{"compound": "Ba2LaTaS6", "space_group": "R-3, no. 148", "method": "r²SCAN", "remark": "without LO-TO splitting", "ω_max(Γ) [1/cm]": 423}
{"compound": "K3AgO2", "space_group": "Ibam", "method": "MACE-MPA-0 (machine-learned potential)", "remark": "without LO-TO splitting", "ω_max(Γ) [1/cm]": 388}
{"compound": "FeMg2", "space_group": "Cmcm, no. 63", "method": "r²SCAN", "remark": "without LO-TO splitting", "ω_max(Γ) [1/cm]": 326}
{"compound": "Cd3HgSe4", "space_group": "R3m, no. 160", "method": "Stillinger-Weber (force field)", "remark": "without LO-TO splitting", "ω_max(Γ) [1/cm]": 257}